Simulation summary

We ran rev-vdW-DF2 on r2SCAN+rVV10 geometries on the reaction Si-O + H2O → Si-OH + H-O of one molecule with one Si-O bond in low-density SiO2 glass (for one representative 1.63 Å Si–O bond, attacked Si coordinated by 4 O, leaving O by 2 Si, Si–O–Si angle 127°) (remark: not checked against measurements; the glass is a bond-switching model) and found that its insertion energy of the intact molecule from the gas phase to a site beside the bond in the empty glass is -0.43 eV. When HfCl4 adsorbed on a full inhibitor layer of 1,2,4-triazole (bound by triazole → C2H2N3* + ½ H2; 5.4 per nm²) on bare Cu(111) surface (1.48 nm² surface unit cell) is calculated with r2SCAN+rVV10 (remark: not checked against measurements), the energy change on adsorption of the intact molecule (negative if bound) is -1.67 eV. We ran r²SCAN on Ru adsorbed on Al-terminated NiAl(100) (CsCl structure, one adatom per cell) (131 Å² surface supercell) and found that its average interfacial Al-Ru bond length (added atoms to substrate) is 2.42 angstrom and its average interfacial Ni-Ru bond length (added atoms to substrate) is 2.97 angstrom. We ran r2SCAN-D4//ωB97X-D3(BJ) on the reaction PO(OH)2(g) → P(OH)2(g) + O(g) (remark: not checked against measurements) and found that its bond dissociation energy (BDE) at 0 K is 5.59 eV. We ran scalar-relativistic MP2 on the potassium–technetium neutral-atom pair in isolation (pair energy minus the sum of the isolated-atom energies, lowest state found) (remark: not checked against measurements) and found that its interaction energy at a separation of 2.2 Å is 1.343 eV. When MoOCl4 on amorphous HfO2 with 6.7 OH/nm² (coverage 0.84 per nm², reacted: split into MoOCl3 (on O) and Cl (on Hf), 1 Mo-Cl bond opened) is calculated with RPBE-D3//r2SCAN+rVV10 (remark: not checked against measurements; one small patch, and a learned potential made the glass; other products may be lower), the energy of reactive adsorption from the gas phase, negative for exothermic adsorption is -1.92 eV. We ran PBEsol on r2SCAN+rVV10 geometries on a (100)-oriented freestanding β-Ga2O3 (C2/m) film 6 cation layers thick (indexed on a 12.2 × 3.0 × 5.8 Å cell, 2×1 cell, with 2 × (O replaced by NH) on each face per 35 Å² cell) (remark: not checked against measurements; sensitive to the arrangement of H) and found that its absolute value of the vacuum-level discontinuity across the film is 0.00 eV. We ran r²SCAN on a Zn atom (bonded to 4 O; 3.90 Å from the defect) (the higher in shift of 2 such) at interstitial H (charge -1; as H on metal; nearest metals Zn at 1.6 Å, Zn at 1.7 Å, Zn at 2.4 Å, Zn at 2.6 Å and Zn at 3.1 Å) in amorphous In-Zn mixed oxide with a molar In-to-Zn ratio of 1:5 (remark: not checked against measurements; a learned potential made the glass; usually not the lowest form at this charge; without the cell's charged background, about 0.2 eV higher per unit of positive charge; with the core hole its sign may differ) and found that its initial-state zinc 1s core-electron binding energy minus its mean value in the film without defects is 0.14 eV and its change in the atom's initial-state Zn 1s binding energy on introducing the defect is -0.15 eV.